DFT results

1. rhombohedral NiB2SiO6 (space group R-3), Fe incorporated on the Ni sublattice, site fraction 1/7: GAM (remark: doubtful: it includes the strain energy of another functional's geometry) substitution energy -0.82 eV
2. body-centered cubic V, Li at a substitutional site, site fraction 1/32: r2SCAN substitution energy 1.78 eV
3. Sc2S3 (space group Fddd), Ni substituting for Sc (site 2 of 2), 1 in 16: r2SCAN+rVV10 substitution energy 6.00 eV
4. hexagonal MoTe2, Ca incorporated on the Mo sublattice, site fraction 1/8: rev-vdW-DF2 substitution energy 0.89 eV
5. orthorhombic Ca3VN3 (space group Cmcm), Cd incorporated on the vanadium sublattice, site fraction 1/4: PET-OMat-S (machine-learned potential) substitution energy 3.88 eV
6. Ga4AsSb3 (space group P-4m2), Al substituting for Ga (next to 2 As and 2 Sb), 1 in 16: PBEsol substitution energy -0.10 eV
7. Zr6AuSn (space group Pm-3), Sb substituting for Sn, 1 in 4: SevenNet-l3i5 (machine-learned potential) substitution energy -0.38 eV
8. MgZrAuAg (space group F-43m), Hf substituting for Zr, 1 in 8: PBEsol substitution energy 0.21 eV